## cubic ruthenium aluminide (space group Pm-3m), freestanding 0.57-nm-diameter nanowire oriented along the [110] direction, 8 atoms per repeat, as Al4Ru4
r2SCAN results
remark: this method missed its lab check on elements' work functions; magnetic here, unlike the bulk, perhaps spuriously
electron work function: 4.20 eV

## Cl/NiAl(110) with 13.0 Cl atoms nm⁻² adsorbed on the originally clean surface, 0.92 nm² cell
rev-vdW-DF2//r2SCAN+rVV10 results
remark: a rebuilt layer, which a real surface needn't reach; r2SCAN+rVV10 missed its lab check on level shifts
E_vac − E_F: 6.28 eV
work-function difference, modified minus unmodified surface: 1.39 eV

## Cl-adsorbed Cu(110) (θ = 8.4 Cl/nm², initially adsorbate-free surface), 0.72 nm² cell
rev-vdW-DF2//r2SCAN+rVV10 results
remark: r2SCAN+rVV10 missed its lab check on level shifts
E_vac − E_F: 6.10 eV
work-function difference, modified minus unmodified surface: 1.37 eV

## hexagonal ruthenium (space group P63/mmc), freestanding 1.22-nm-diameter nanowire oriented along the [0001] direction, 37 atoms per repeat
r2SCAN results
remark: this method missed its lab check on elements' work functions; magnetic here, unlike the bulk, perhaps spuriously
electron work function: 4.50 eV